We ran optB88-vdW on a neutral Hf vacancy (next to 2 S and 4 Se) in a sheet of Hf2TaSSe5 (27-atom cell) (remark: doubtful) and found that its workfunction is 5.9 eV.
We ran HSE06 on the (101) surface of scandium zirconium telluride ScZrTe [P4/nmm, tetragonal] (10.9 Å thick film) and found that its workfunction is 3.2 eV.
We ran HSE12s on the (110) surface of scandium chromium telluride ScCr2Te4 [C2/m, monoclinic] (11.3 Å thick film) and found that its workfunction is 5.1 eV.
When the (001) surface of platinum copper arsenide Pt6Cu5As [Immm, orthorhombic] (11.8 Å thick film) is calculated with r²SCAN, the workfunction is 5.1 eV.
We ran LDA on a neutral missing Hf atom in a sheet of hafnium zirconium titanium telluride Hf2ZrTiTe8 (supercell size: 36 atoms) and found that its workfunction is 5.5 eV.
When a (001)-cut slab of Ir-Rh-Al compound Ir2RhAl8 (thickness: approx. 11 Å, indexing: ordered cell, substitution: Ga for outermost Al) is calculated with r²SCAN, the workfunction is 4.6 eV.
When the (100) surface of Ba-Sr-Ca compound Ba2Sr6Ca [C2/m, monoclinic] (12.5 Å thick film) is calculated with LDA, the workfunction is 0.9 eV.
When the (110) surface of Mg-La-Y-Ag compound MgLaYAg [P4mm, tetragonal] (5.3 Å thick film) is calculated with HSE06, the workfunction is 3.5 eV.
We ran PBEsol on the (101) surface of Mg-Ti-Ir compound MgTi2Ir2 [P4/mbm, tetragonal] (10.9 Å thick film) and found that its workfunction is 3.9 eV.
When the (100) surface of TiPdNiAu [I-4m2] (5.8 Å film) is calculated with MS-B86bl, the workfunction is 4.3 eV.
We ran HSEsol+SOC on a (110) film of GaGe2Bi (about 8 Å thick) (remark: doubtful: this k-mesh is coarse for a metal) and found that its workfunction is 4.3 eV.
We ran r2SCAN+D3(BJ) on a 2D sheet of ordered ZrSe0.75Te1.25 [Pm, monoclinic] (1L) and found that its workfunction is 5.0 eV.
We ran PBEsol on HgSn3SbP (010) [P2_1/m, monoclinic] (6.0 Å thick film) and found that its workfunction is 4.3 eV.
When the (110) surface of Y-Ru-Ni compound Y2RuNi [Fm-3m, cubic] (7.1 Å thick film) is calculated with r2SCAN+rVV10, the workfunction is 3.7 eV.
We ran PBEsol on the (101) surface of Nb2Ni [I4/mcm] (11.4 Å film) and found that its workfunction is 4.2 eV.
When the (10-10) surface of ScRhAs [P-62m] (22.7 Å film) is calculated with HSE06, the workfunction is 3.5 eV.